Calculated properties

Formula & Symmetry & System & Functional & Remark & Result & lab value \\
\hline
NbCuAl intermetallic & I4mm & (1 1 0) surface plane, 12.2 Å slab & DFT-r2SCAN & - & average distance from each atom to its closest neighbor 2.554 Å; height difference between the highest and lowest nuclei in the film 10.36 Å; shortest interatomic distance 2.433 Å & - \\
eta-AuSn4 & Ccce & - & optB88-vdW & doubtful: it includes the strain energy of another functional's geometry & formation energy 0.04 eV/atom & AuSn4 (phase not stated): formation enthalpy = -9.25 kcal/mol, or -0.0802 eV/atom (298.15 K) \\
NbPd5Al intermetallic & P4/mmm & neutral Pd-on-Al antisite (Pd_Al), 28-site supercell, all Δμ = 0 relative to the elemental phases & SevenNet-0 (machine-learned potential) & - & defect formation energy 2.86 eV & - \\
Ba2CoPtO6 (barium cobalt platinum oxide) & I4/mmm & W substitutional on Pt (W_Pt), 1 in every 4 substituted & DFT-PBEsol & not the ground state & N(E) within ~0.4 eV of EF 0.513 states/eV per atom; DOS spin polarization near EF -70.56 %; net spin magnetic moment per cell 18 Bohr magnetons; maximum atom-resolved spin moment 2.764 Bohr magnetons & - \\